DFT results

transition-state theory on rev-vdW-DF2//r²SCAN+rVV10 (no better than guessing on published processes) gives the initial uptake of HfCl4 after the inhibitor methanethiol (100 Pa; a layer with a one-molecule gap in each cell wherever it stays) on clean copper (111) versus OH-terminated amorphous SiO2 (4.1 OH/nm²) (partial pressure of the precursor: 10 Pa) (remark: this method missed its lab check on sticking probabilities; first steps on ideal surfaces, not a film's selectivity; one patch of a glass that a learned potential made; the slab has a lower form; this approach missed its lab check on selectivity) a log10 of the uptake rate ratio of Cu(111) to SiO2 at 150 °C of 0.1.